Within HSE06 on r2SCAN+rVV10 geometries, antipolar orthorhombic (Pbca) ZrO2 doped with 6.25 cat.% Y, charge-compensated by oxygen vacancies on 1.56% of the O sites (in-plane lattice fixed to the polar phase's (111) plane at -2% biaxial strain, most stable orientation of this phase, one Zr30Y2O63 special quasirandom structure) (remark: not checked against measurements) is found to have a highest occupied level relative to that of the polar Pca2_1 film, aligned at the anions of -0.09 eV and an E_CBM − E_CBM(polar Pca21 film), aligned at the anions of -0.10 eV.
Within HSE06 on r2SCAN+rVV10 geometries, ZrO2 with the monoclinic P21/c structure and 6.25% cationic substitution by Ge (in-plane lattice fixed to the polar phase's (001) plane at -1% biaxial strain, most stable orientation of this phase, one Zr30Ge2O64 special quasirandom structure) (remark: not checked against measurements) is found to have a highest occupied level relative to that of the polar Pca2_1 film, aligned at the anions of 0.06 eV and an E_CBM − E_CBM(polar Pca21 film), aligned at the anions of -0.37 eV.
Within HSE06 on r2SCAN+rVV10 geometries, the antipolar Pbca phase of ZrO2 (polar-phase (111) in-plane lattice, ε_∥ = -3%, this phase in its lowest-energy epitaxial orientation) (remark: not checked against measurements) is found to have a highest occupied level relative to that of the polar Pca2_1 film, aligned at the anions of -0.10 eV and an E_CBM − E_CBM(polar Pca21 film), aligned at the anions of -0.16 eV.
Within HSE06 on r2SCAN+rVV10 geometries, monoclinic (P21/c) HfO2 with Sr on 3.12% of the cation sites and compensating vacancies on 1.56% of the O sites (clamped to the polar phase's (111) plane at +3% biaxial strain, in its own lowest orientation, one quasi-random Hf31SrO63 cell) (remark: not checked against measurements) is found to have a highest occupied level relative to that of the polar Pca2_1 film, aligned at the anions of -0.05 eV and an E_CBM − E_CBM(polar Pca21 film), aligned at the anions of -0.08 eV.
Within HSE06 on r2SCAN+rVV10 geometries, antipolar orthorhombic (Pbca) HfO2 (clamped to the polar phase's (011) plane at +1% biaxial strain, in its own lowest orientation) (remark: not checked against measurements) is found to have a highest occupied level relative to that of the polar Pca2_1 film, aligned at the anions of -0.10 eV and an E_CBM − E_CBM(polar Pca21 film), aligned at the anions of -0.22 eV.
Pca2₁ ZrO2 with 6.25% Ce on the cation sites (in-plane lattice fixed to the polar phase's (111) plane at +2% biaxial strain, most stable orientation of this phase, one Zr30Ce2O64 special quasirandom structure) was studied in HSE06 on r2SCAN+rVV10 geometries (remark: not checked against measurements), where its highest occupied level relative to that of the polar Pca2_1 film, aligned at the anions equals 0.00 eV and its E_CBM − E_CBM(polar Pca21 film), aligned at the anions equals 0.00 eV.
Within HSE06 on r2SCAN+rVV10 geometries, antipolar orthorhombic (Pbca) HfO2 doped with 6.25 cat.% Al, charge-compensated by oxygen vacancies on 1.56% of the O sites (in-plane lattice fixed to the polar phase's (111) plane at 0% biaxial strain, most stable orientation of this phase, one Hf30Al2O63 special quasirandom structure) (remark: not checked against measurements) is found to have a highest occupied level relative to that of the polar Pca2_1 film, aligned at the anions of 0.08 eV and an E_CBM − E_CBM(polar Pca21 film), aligned at the anions of 0.05 eV.
polar orthorhombic Hf0.5Zr0.5O2 (space group Pca2₁) (in-plane lattice fixed to the polar phase's (111) plane at +2% biaxial strain, most stable orientation of this phase, one Hf16Zr16O64 special quasirandom structure) was studied in HSE06 on r2SCAN+rVV10 geometries (remark: not checked against measurements), where its highest occupied level relative to that of the polar Pca2_1 film, aligned at the anions equals 0.00 eV and its E_CBM − E_CBM(polar Pca21 film), aligned at the anions equals 0.00 eV.